PET-OMAD-S (machine-learned potential) gives SbTe (space group P-3m1) a ΔEf of -0.11 eV/atom.

r2SCAN predicts that GaSc3O6 (space group R3) has a volume of 11.2 A^3/atom.